First-principles data

formula  symmetry  system  method  computed widest gap near the Fermi level [eV]  computed gap between filled and empty levels [eV]
Cd5ZnS2Te4  P1  neutral S vacancy (next to 4 Cd), 24-atom cell  HSE06  1.581  1.581